Computed values

Formula, Symmetry, System, Theory, Remark, Result
Hf₃S₄Te₂, "P3̄m1, No. 164", "neutral tellurium-site vacancy, 36-atom cell", rVV10, -, density of states within about 0.4 eV of the Fermi level 0.320 states/eV per atom
ordered Ta₀.₂₅Nb₀.₇₅Zn₃, "P6̄m2, No. 187", -, HSE06 hybrid DFT, -, density of states within about 0.4 eV of the Fermi level 0.480 states/eV per atom
Co₇P₄, "P6̄m2, No. 187", -, r2SCAN meta-GGA, -, density of states within about 0.4 eV of the Fermi level 0.745 states/eV per atom; spin polarisation near the Fermi level -48.65 %; largest spin moment on one atom 1.335 μB
MgSc2In, P4/mmm, "Hg substituting for In, 1 in 8", r2SCAN meta-GGA, "doubtful: the average over energy may be far from the value at the Fermi level itself, and can even change the other way", density of states within about 0.4 eV of the Fermi level 0.788 states/eV per atom